We ran r²SCAN+rVV10 on the etch step (*O)2SiF2 + HF(g) → (*O)SiF3 + *OH (HF breaking the Si-O back bond, with a neighbouring group of the surface as the proton's relay; once the site has reacted with 1 HF) on OH-terminated α-cristobalite SiO2(101) (4.9 single silanols/nm²) (periodic surface cell, 1.63 nm² in area) and found that its Bader charge on the reacting Si atom in the transition state is 3.39 e and its Bader charge on the reacting F atom in the transition state is -0.85 e.
When the reaction [C5H7O2]* + HfI4 → I* + [C5H7O2]HfI3 at a full inhibitor layer of acetylacetone (enol) (bound by Hacac + NH2* → C5H7O2* + NH3; 3.4 per nm²), less one molecule per cell, on amorphous Si3N4, surface groups: 4.3 NH2/nm² + 4.3 NH/nm² (1.16 nm² of surface per supercell) is calculated with r²SCAN+rVV10 (remark: one patch of a glass that a learned potential made; the slab has a lower form), the Bader charge on the reacting Si atom in the transition state is 3.01 e, the Bader charge on the reacting O atom in the transition state is -1.27 e, the Bader charge on the reacting Hf atom in the transition state is 2.28 e and the Bader charge on the reacting I atom in the transition state is -0.55 e.